DFT results

Crystal	Space group	System	Theory	Density of electronic states g(E) within roughly 0.2 eV on either side of the Fermi level [states/eV per atom]
PbCaNbSnO6	F-43m	-	PBEsol	0.495
Ti2HfCN2	Imm2	uniaxial [100] strain of +0.5%	PBE	0.363